DFT results

intermetallic Cu3AuIn5Sn3 (Cm) was studied in DFT (r2SCAN), where its average distance d_avg from Au to the 8 nearest atoms equals 2.846 angstrom and its average distance d_avg from Cu to the 8 nearest atoms equals 2.755 angstrom.